compound; space group; system; theory; result
Hg2ZnS2Se; #107; -; PBEsol; density of states within about 0.2 eV of the Fermi level 0.343 states/eV per atom
Fe6MnGe; #123; -; PBEsol; "density of states within about 0.2 eV of the Fermi level 1.068 states/eV per atom; spin polarisation near the Fermi level 20.50 %; largest spin moment on one atom 2.453 μB"
WNb2S4Se2; #156; -; vdW-DF2; density of states within about 0.2 eV of the Fermi level 0.675 states/eV per atom
purple plague (AuAl2); Fm-3m; +2% biaxial strain in the (111) plane; r2SCAN; "density of states within about 0.2 eV of the Fermi level 0.299 states/eV per atom; mean Fermi velocity 10.84 10⁵ m/s; energy relative to the unstrained cell 8.588 meV/atom; mean in-plane stress, positive in tension 4.023 GPa"